Calculated properties

| Crystal | Symmetry | Functional | Remark | Result |
|---|---|---|---|---|
| (100)-oriented Ni8 Pt1 surface | #139 | DFT-r2SCAN | - | electron work function 4.31 eV |
| F1 O4 Tb3 | #12 | DFT-HSE06 | 4f levels left out | calculated band gap Eg 5.70 eV |